Computed values

bare Ru(0001), reaction Hf(NEtMe)4 → C12H31HfN4* + H* (by C-H scission; Hf(NEtMe)4 = tetrakis(ethylmethylamido)hafnium) at a full inhibitor layer of (dimethylamino)trimethylsilane (bound by SiMe3(NMe2) → SiC5H14N* + ½ H2; 1.9 per nm²), less one molecule per cell,, 1.57 nm² cell, gas at 10 Pa
functional: transition-state theory on optB88-vdW//r2SCAN+rVV10
remark: not checked against measurements; an unconfirmed saddle; the inhibitors move aside, over an unknown barrier; with estimated vibrations
Arrhenius activation energy of the surface reaction starting from the adsorbed state at 250 °C: 0.50 eV
log10 of the surface reaction rate constant relative to the adsorbed state, k in s⁻¹, T = 250 °C: 8.2
log10 of the back-reaction rate constant in s⁻¹ at 250 °C: 5.6
decadic logarithm of the reaction probability per incident molecule at 250 °C: 0.0

TiN(111), with a full layer of O in the places of the next N, and H on one O in three, carrying the product of O-H* + MoO2Cl2 → O-MoO2Cl* + HCl, reaction MoO2Cl* + H2 → MoHO2* + HCl, 0.93 nm² cell, gas at 10 Pa
functional: transition-state theory on r2SCAN+rVV10
remark: not checked against measurements; a structure isn't fully relaxed; includes a surface proton's move; with estimated vibrations
Arrhenius activation energy of the surface reaction starting from the adsorbed state at 250 °C: 1.70 eV
log10(ν / s⁻¹) of the reaction out of the adsorbed state at 250 °C: 11.8
log10 of the surface reaction rate constant relative to the adsorbed state, k in s⁻¹, T = 250 °C: -4.5

hydroxylated ZrO2(-111) in the monoclinic phase, with 4.5 bridging OH/nm², reaction [C2H3O2]* + Ru(tmm)(CO)3 → [C2H3O2]Ru(tmm)(CO)2* + CO (Ru(tmm)(CO)3 = tricarbonyl(trimethylenemethane)ruthenium) at a full inhibitor layer of acetic acid (bound by AcOH + OH* → C2H3O2* + H2O; 4.5 per nm²), 1.33 nm² slab cell, gas phase at 10 Pa
functional: transition-state theory on optB88-vdW//r2SCAN+rVV10
remark: not checked against measurements; with estimated vibrations
Arrhenius activation energy of the surface reaction starting from the adsorbed state at 250 °C: 2.07 eV
log10 of the surface reaction rate constant relative to the adsorbed state, k in s⁻¹, T = 250 °C: -6.8
log10 of the back-reaction rate constant in s⁻¹ at 250 °C: 9.2
Arrhenius activation energy for desorption of the gaseous product at 250 °C: 0.44 eV
log10 of the desorption rate constant of the gaseous product in s⁻¹ at 250 °C: 10.0
decadic logarithm of the reaction probability per incident molecule at 250 °C: -16.5

amorphous SiO2 with 4.1 OH per nm², reaction O-H* + HfCp(NMe2)3 → O-Hf(C5H5)(NMe2)2* + HNMe2 (HfCp(NMe2)3 = (cyclopentadienyl)tris(dimethylamido)hafnium) at a full inhibitor layer of 2,2,6,6-tetramethyl-3,5-heptanedione (enol) (bound by Hthd + OH* → C11H19O2* + H2O; 1.4 per nm²), less one molecule per cell,, 1.45 nm² cell, gas at 10 Pa
functional: transition-state theory on ωB97M-V//r2SCAN+rVV10
remark: not checked against measurements; from a constrained structure, not a true saddle; one patch of a glass that a learned potential made; the slab has a lower form; with estimated vibrations
Arrhenius activation energy of the surface reaction starting from the adsorbed state at 250 °C: 0.09 eV
log10 of the surface reaction rate constant relative to the adsorbed state, k in s⁻¹, T = 250 °C: 9.4
log10 of the back-reaction rate constant in s⁻¹ at 250 °C: 4.0
decadic logarithm of the reaction probability per incident molecule at 250 °C: -0.3

amorphous Al2O3 with 7.2 OH per nm², reaction [C5HF6O2]* + Mo(CO)6 → [C5HF6O2]Mo(CO)5* + CO at a full inhibitor layer of hexafluoroacetylacetone (enol) (bound by Hhfac + OH* → C5HO2F6* + H2O; 2.7 per nm²), less one molecule per cell,, 1.11 nm² cell, gas at 10 Pa
functional: transition-state theory on rev-vdW-DF2//r2SCAN+rVV10
remark: not checked against measurements; one patch of a glass that a learned potential made; the slab has a lower form; with estimated vibrations
Arrhenius activation energy of the surface reaction starting from the adsorbed state at 250 °C: 1.92 eV
log10 of the surface reaction rate constant relative to the adsorbed state, k in s⁻¹, T = 250 °C: -6.3
log10 of the back-reaction rate constant in s⁻¹ at 250 °C: 11.1
decadic logarithm of the reaction probability per incident molecule at 250 °C: -20.4

non-crystalline InGaZnO4 with 6.9 surface OH groups per square nanometer, reaction HfCl4 → HfCl3* + Cl*, 1.16 nm² slab cell, gas phase at 10 Pa
functional: transition-state theory on HSE06-D3(BJ)//r2SCAN+rVV10
remark: r2SCAN+rVV10 missed its lab check on sticking probabilities; a lower path may exist; an unconfirmed saddle; includes a rearrangement of the surface; one patch of a glass that a learned potential made; other bonds change too; the adsorbed molecule has a nearly broken bond; the slab has a lower form; with estimated vibrations
Arrhenius activation energy of the surface reaction starting from the adsorbed state at 250 °C: 1.52 eV
log10 of the surface reaction rate constant relative to the adsorbed state, k in s⁻¹, T = 250 °C: -1.8
log10(forward TOF / s⁻¹) at 250 °C, without the back reaction: -1.8

non-crystalline HfO2 with 6.7 surface OH groups per square nanometer, reaction Ru(tmm)(CO)3 → Ru(tmm)(CO)2* + CO (Ru(tmm)(CO)3 = tricarbonyl(trimethylenemethane)ruthenium) at a full inhibitor layer of (dimethylamino)trimethylsilane (bound by SiMe3(NMe2) + H* → SiC3H9* + C2H7N; 2.5 per nm²), 1.19 nm² slab cell, gas phase at 10 Pa
functional: transition-state theory on optB88-vdW//r2SCAN+rVV10
remark: not checked against measurements; a higher saddle may lie on the way; an unconfirmed saddle; one patch of a glass that a learned potential made; with estimated vibrations
Arrhenius activation energy of the surface reaction starting from the adsorbed state at 250 °C: 2.93 eV
log10 of the surface reaction rate constant relative to the adsorbed state, k in s⁻¹, T = 250 °C: -15.0
log10 of the back-reaction rate constant in s⁻¹ at 250 °C: 8.0
decadic logarithm of the reaction probability per incident molecule at 250 °C: -25.0

non-crystalline Ta2O5 with 4.7 surface OH groups per square nanometer, reaction OH* + aniline → NHPh* + H2O, 1.27 nm² slab cell, gas phase at 10 Pa
functional: transition-state theory on optB88-vdW//r2SCAN+rVV10
remark: r2SCAN+rVV10 missed its lab check on sticking probabilities; one patch of a glass that a learned potential made; the slab has a lower form
Arrhenius activation energy of the surface reaction starting from the adsorbed state at 250 °C: 1.28 eV
log10 of the surface reaction rate constant relative to the adsorbed state, k in s⁻¹, T = 250 °C: 0.3
log10 of the back-reaction rate constant in s⁻¹ at 250 °C: 10.3
decadic logarithm of the reaction probability per incident molecule at 250 °C: -3.8

Si(100)-(2×1), with one H on each dimer atom, reaction [C4H9O3P]H* + MoCl5 → [C4H9O3P]MoCl4* + HCl at a full inhibitor layer of butylphosphonic acid (bound by BuPO3H2 + H* → PC4H10O3* + H2; 5.1 per nm²), 1.18 nm² cell, gas at 10 Pa
functional: transition-state theory on rev-vdW-DF2//r2SCAN+rVV10
remark: not checked against measurements; from a constrained structure, not a true saddle; its electronic state is in doubt; the true top may be higher; with estimated vibrations
Arrhenius activation energy of the surface reaction starting from the adsorbed state at 400 °C: 2.71 eV
log10 of the surface reaction rate constant relative to the adsorbed state, k in s⁻¹, T = 400 °C: -7.5
decadic logarithm of the reaction probability per incident molecule at 400 °C: -20.0

pristine W(110), reaction nPrCOOH → C4H7O2* + H* (by C-H scission; nPrCOOH = butanoic acid), 1.13 nm² slab cell, gas phase at 10 Pa
functional: transition-state theory on optB88-vdW//r2SCAN+rVV10
remark: r2SCAN+rVV10 missed its lab check on sticking probabilities; the adsorbed molecule has a nearly broken bond
Arrhenius activation energy of the surface reaction starting from the adsorbed state at 250 °C: 0.62 eV
log10 of the surface reaction rate constant relative to the adsorbed state, k in s⁻¹, T = 250 °C: 7.4

amorphous Si3N4 with 4.3 NH2 and 4.3 NH per nm², reaction N-H* + HfCl4 → N-HfCl3* + HCl at a full inhibitor layer of benzenethiol (bound by PhSH + NH2* → C6H5S* + NH3; 3.4 per nm²), less one molecule per cell,, 1.16 nm² cell, gas at 10 Pa
functional: transition-state theory on rev-vdW-DF2//r2SCAN+rVV10
remark: not checked against measurements; its edge-sharing tetrahedra may be unusually reactive; one patch of a glass that a learned potential made; the slab has a lower form; with estimated vibrations
Arrhenius activation energy of the surface reaction starting from the adsorbed state at 250 °C: 1.49 eV
log10 of the surface reaction rate constant relative to the adsorbed state, k in s⁻¹, T = 250 °C: -1.3
log10 of the back-reaction rate constant in s⁻¹ at 250 °C: 6.9
Arrhenius activation energy for desorption of the gaseous product at 250 °C: 0.35 eV
log10 of the desorption rate constant of the gaseous product in s⁻¹ at 250 °C: 12.4
decadic logarithm of the reaction probability per incident molecule at 250 °C: -9.1

pristine Mo(110), reaction Mo(cht)(CO)3 → Mo(cht)(CO)2* + CO* (Mo(cht)(CO)3 = tricarbonyl(cycloheptatriene)molybdenum) at a full inhibitor layer of butanethiol (bound by BuSH → C4H9S* + ½ H2; 5.9 per nm²), less one molecule per cell,, 1.54 nm² slab cell, gas phase at 10 Pa
functional: transition-state theory on rev-vdW-DF2//r2SCAN+rVV10
remark: not checked against measurements; a higher saddle may lie on the way; from a constrained structure, not a true saddle; other bonds change too; the inhibitors move aside, over an unknown barrier; the top may be a constrained point on the way into the layer; with estimated vibrations
Arrhenius activation energy of the surface reaction starting from the adsorbed state at 250 °C: 2.43 eV
log10 of the surface reaction rate constant relative to the adsorbed state, k in s⁻¹, T = 250 °C: -13.1
decadic logarithm of the reaction probability per incident molecule at 250 °C: -26.2

pristine Cu(111), reaction nPrCOOH → C4H7O2* + H* (by O-H scission; nPrCOOH = butanoic acid), 0.88 nm² slab cell, gas phase at 10 Pa
functional: transition-state theory on optB88-vdW//r2SCAN+rVV10
remark: r2SCAN+rVV10 missed its lab check on sticking probabilities
Arrhenius activation energy of the surface reaction starting from the adsorbed state at 250 °C: 0.57 eV
log10 of the surface reaction rate constant relative to the adsorbed state, k in s⁻¹, T = 250 °C: 7.3
log10 of the back-reaction rate constant in s⁻¹ at 250 °C: 4.5
decadic logarithm of the reaction probability per incident molecule at 250 °C: -3.6

Cu2O(100) with 5.6 bridging OH per 100 Å² (model for the native oxide on copper), reaction C4H9S* + H2O → BuSH + OH* at a full inhibitor layer of butanethiol (bound by BuSH + OH* → C4H9S* + H2O; 5.6 per nm²), 1.43 nm² slab cell, gas phase at 10 Pa
functional: transition-state theory on ωB97M-V//r2SCAN+rVV10
remark: r2SCAN+rVV10 missed its lab check on layers' densities and losses
Arrhenius activation energy of the surface reaction starting from the adsorbed state at 250 °C: 2.31 eV
log10 of the surface reaction rate constant relative to the adsorbed state, k in s⁻¹, T = 250 °C: -12.5
decadic logarithm of the reaction probability per incident molecule at 250 °C: -25.3

AlN(0001) with 3/4 ML NH2 and 1/4 ML NH3 on the top-layer Al atoms, reaction N-H* + HfCp2Cl2 → N-Hf(C5H5)2Cl* + HCl (HfCp2Cl2 = dichlorobis(cyclopentadienyl)hafnium), 1.00 nm² slab cell, gas phase at 10 Pa
functional: transition-state theory on r2SCAN+rVV10
remark: this method missed its lab check on sticking probabilities; a higher saddle may lie on the way; an upper limit; the polar slab has an unscreened field
Arrhenius activation energy of the surface reaction starting from the adsorbed state at 250 °C: 1.74 eV
log10(ν / s⁻¹) of the reaction out of the adsorbed state at 250 °C: 12.4
log10 of the surface reaction rate constant relative to the adsorbed state, k in s⁻¹, T = 250 °C: -4.4
decadic logarithm of the reaction probability per incident molecule at 250 °C: -16.6

amorphous MoO3, OH coverage 4.1 nm⁻² (native MoOx model), reaction O-H* + Hf(NMe2)4 → O-Hf(NMe2)3* + HNMe2 (Hf(NMe2)4 = tetrakis(dimethylamido)hafnium) at a full inhibitor layer of aniline (bound by aniline + OH* → C6H6N* + H2O; 2.7 per nm²), 1.46 nm² slab cell, gas phase at 10 Pa
functional: transition-state theory on HSE06-D3(BJ)//r2SCAN+rVV10
remark: not checked against measurements; a structure isn't fully relaxed; from a constrained structure, not a true saddle; its electronic state is in doubt; one patch of a glass that a learned potential made; with estimated vibrations
Arrhenius activation energy of the surface reaction starting from the adsorbed state at 250 °C: 1.54 eV
log10 of the surface reaction rate constant relative to the adsorbed state, k in s⁻¹, T = 250 °C: -1.7
log10 of the back-reaction rate constant in s⁻¹ at 250 °C: -10.4
decadic logarithm of the reaction probability per incident molecule at 250 °C: -4.5

amorphous TiO2 with 4.1 OH per nm², reaction O-H* + Ru(tmm)(CO)3 → O-Ru(CO)3(tmm·H)* (Ru(tmm)(CO)3 = tricarbonyl(trimethylenemethane)ruthenium) at a full inhibitor layer of acetylacetone (enol) (bound by Hacac + OH* → C5H7O2* + H2O; 2.0 per nm²), less one molecule per cell,, 1.46 nm² cell, gas at 10 Pa
functional: transition-state theory on optB88-vdW//r2SCAN+rVV10
remark: not checked against measurements; one patch of a glass that a learned potential made; with estimated vibrations
Arrhenius activation energy of the surface reaction starting from the adsorbed state at 250 °C: 1.01 eV
log10 of the surface reaction rate constant relative to the adsorbed state, k in s⁻¹, T = 250 °C: 3.0
log10 of the back-reaction rate constant in s⁻¹ at 250 °C: 5.6
log10(forward TOF / s⁻¹) at 250 °C, without the back reaction: -2.2